Calculated properties

formula & system & theory & remark & harmonic vibrational frequency of the guest's 7th highest mode with the glass atoms frozen [cm⁻¹] & harmonic vibrational frequency of the guest's 8th highest mode with the glass atoms frozen [cm⁻¹] \\
\hline
a-As2Se3 & one CO2 molecule, at the saddle point of the hop through one cell's limiting aperture, centered 1.16 Å from the closest atom of the undeformed glass, nearest contact O–As 2.84 Å & r²SCAN+rVV10 & a learned potential made the glass & 140 & 70 \\